First-principles data

crystal  space group  case  functional  remark  result
rutile SnO2  P42/mnm  interstitial C, with the pure elements as reservoirs  rev-vdW-DF2 with HSE06 band edges  a lower state may be missing; an unsure finite-size correction; not checked against measurements  formation energy with the Fermi level at midgap 0.49 eV; lowest-formation-energy charge state at midgap 4 e
amorphous InGaZnO4 surface with OH at an areal density of 6.9 nm⁻²  -  surface O atom (bonded to Zn and Ga, and to Al of the adsorbate; 0.5 Å below the adsorbate-free surface's top heavy atom) beside intact adsorbed AlCl3, coverage 0.86 per nm²  r2SCAN on r2SCAN+rVV10 geometries  one small patch, and a learned potential made the glass; the surface is metastable, as it has a lower form; a bond of the surface opens  O Bader charge (ground state) -1.42 e; Bader charge on O in the core-hole state, including the charge of the hole -0.84 e